At the HSE06 hybrid DFT level, Ga3O3(PO4) (R3m) (remark: or more) shows a least vertical distance from the electrons' band to the next, near its edge, in HSE06 of 3 eV.
At the r2SCAN+rVV10 level, Mg2Al2S5 (P-3m1) shows a calculated band gap of 2.43 eV.
According to r2SCAN+rVV10, Hf2Bi (I4/mmm) has an energy of formation of -0.16 eV per atom.
At the r2SCAN meta-GGA level, ZrTi4N6 (C2/m) shows a volume of 10.6 Å³ per atom.
According to r2SCAN meta-GGA, Zr35Ti36NbAl36 (R-3m) has a density of 4.98 g/cm³, an energy above competing phases of 37 meV/atom, a cohesive energy of 5.02 eV/atom and a states at Fermi level of 0.90 per eV per atom.
According to the study of a defect in HSE06 (with r2SCAN's lattice and size correction), Ge_Sb in BaSb2Se4 (P2_1/c) has a defect's acceptor level by HSE06, above the valence-band top of 0.66 eV, a defect's deepest level by HSE06, from the nearer band edge of 0.66 eV and a Ge's donor level below the conduction-band bottom, by HSE06 of 1.14 eV.
According to DD-r2SCANH with spin-orbit coupling, Mg2CdTeSe2 (Cmc2_1) has an excess of the least direct gap over the band gap by DD-r2SCANH of 0.00 eV.
At the r2SCAN meta-GGA level, HfSn3O8 (P2) shows a net moment of 0.00 μB per atom.
According to r2SCAN meta-GGA, Zr7Pd3 (P6_3mc) has a density of 7.46 g/cm³, an energy above competing phases of 55 meV/atom, a cohesive energy of 5.60 eV/atom and a states at Fermi level of 0.97 per eV per atom. Measurements on Zr0.7Pd0.3 (alloy, amorphous) find a density of 7.86 g/cm³.
At the r2SCAN meta-GGA level, LaCu5In (Pnnm) shows a bulk modulus of 104 GPa.
According to r2SCAN+U, MnGe2O6 (P4_2/mnm) has a shear modulus of 144 GPa and a Young's modulus of 363 GPa.
According to r2SCAN meta-GGA, the (112) surface of MnAl3 (I4/mmm) (remark: on (112), next to Mn) has a barrier to splitting gaseous CH4 in r2SCAN of 1.611 eV and a transition-state energy for splitting CH4 in r2SCAN of 1.61 eV.
At the r2SCAN meta-GGA level, Gd2CoGa4Ge2 (I4/mmm) shows a bulk modulus of 91 GPa.
According to r2SCAN meta-GGA, V_S[0] in HgPt2S3 (P-3m1) has a change of the net moment by a vacancy of 0.00 μB.
At the r2SCAN meta-GGA level, Tb4Cu4Ga8H (P2) (spin-restricted) shows a volume of 16.8 Å³ per atom.
According to r2SCAN+D4, HfSeS (P3m1) has a calculated band gap of a free layer of 1.19 eV.